Calculated properties

Formula & Space group & System & Theory & Result \\
\hline
MgAuZn2Se4 & No. 121 & - & WC & DOS within ~0.2 eV of E_F 0.584 states/eV per atom \\
Ag2Hg2Sc2TeS5 & No. 1 & - & GGA-PBEsol & Debye temperature from elastic constants 151.9 K \\
Al3In2NAs4 & No. 44 & - & GGA-PBEsol & E_f -0.26 eV/atom \\
LaCuTe & P4/nmm & on the lattice of LaAuTe & PBEsol+D3(BJ) & DOS within ~0.2 eV of E_F 0.189 states/eV per atom \\